Simulation summary

amorphous InGaZnO4 of low density (5.24 g/cm³), Ga atom (bonded to 5 O; 2.04 Å from the defect) at an O vacancy holding one H (charge +1; as H on metal; the missing O was bonded to 2 In and 1 Ga; nearest metals In at 2.0 Å, Ga at 2.0 Å, In at 2.1 Å, Ga at 3.0 Å and In at 3.5 Å) | r2SCAN meta-GGA (remark: such values missed their lab check; a learned potential made the glass; the sign means little, as η is near 1) | C_Q(⁷¹Ga): 10.7 MHz | EFG asymmetry parameter η: 0.98